According to HSE06 hybrid DFT, Pb3GeTe4 (P4/mmm) has a computed min. direct gap of 0.90 eV. According to HSE06 hybrid DFT, Rb<sub>4</sub>CdCl<sub>6</sub> (R-3c, #167) has a computed min. direct gap of 5.53 eV. At the HSE06 hybrid DFT level, Ni<sub>2</sub>V<sub>4</sub>O<sub>9</sub> (P-3c1, #165) shows a computed min. direct gap of 1.48 eV. According to r2SCAN+rVV10, SrCaMgSi<sub>2</sub>O<sub>7</sub> (P2<sub>1</sub>, #4) has a computed min. direct gap of 5.54 eV. According to HSE06 hybrid DFT, LiCuGa<sub>2</sub>Se<sub>4</sub> (I-4, #82) has a computed min. direct gap of 2.11 eV and a computed SOC-corrected band gap of 2.04 eV. According to HSE06 hybrid DFT, RbPt2S3 (R-3m) has a computed min. direct gap of 2.25 eV, a computed SOC-corrected band gap of 2.14 eV, a D<sub>calc</sub> of 6.42 g cm⁻³ and a ΔE vs. competing phases of -57 meV atom⁻¹. According to r2SCAN meta-GGA, Ba3NbO6 (P1) has a computed min. direct gap of 1.19 eV. According to HSE06 hybrid DFT, Zn<sub>3</sub>BeSe<sub>4</sub> (P-43m, #215) has a computed min. direct gap of 3.04 eV and a computed SOC-corrected band gap of 2.90 eV. According to HSE06 hybrid DFT, Sc<sub>2</sub>I<sub>3</sub> (C2/m, #12) has a computed min. direct gap of 1.13 eV and a computed SOC-corrected band gap of 0.88 eV. At the HSE06 hybrid DFT level, TlBiTe2 (R-3m) shows a computed min. direct gap of 0.76 eV and a computed SOC-corrected band gap of 0.00 eV. According to HSE06+D3, Pb3Bi2Se6 (R-3m) has a computed min. direct gap of 0.68 eV, a computed SOC-corrected band gap of 0.00 eV, a D<sub>calc</sub> of 8.29 g cm⁻³ and a ΔE vs. competing phases of 4 meV atom⁻¹. At the HSE06 hybrid DFT level, CaNdMnTiO<sub>6</sub> (Pc, #7) (remark: 4f levels left out) shows a computed min. direct gap of 2.40 eV. According to HSE06 hybrid DFT, olivine-type Mg<sub>2</sub>GeSe<sub>4</sub> has a computed min. direct gap of 2.54 eV and a computed SOC-corrected band gap of 2.28 eV. In experiments on it, the band gap is 2.02 eV (orthorhombic, single crystal). According to HSE06 hybrid DFT, NbFeSb (F-43m, #216) has a computed min. direct gap of 2.13 eV. At the HSE06 hybrid DFT level, CsAg<sub>3</sub>Se<sub>2</sub> (C2/m, #12) shows a computed min. direct gap of 0.98 eV. At the HSE06 hybrid DFT level, Ca<sub>2</sub>PtN<sub>2</sub> (I4/mmm, #139) shows a computed min. direct gap of 1.31 eV.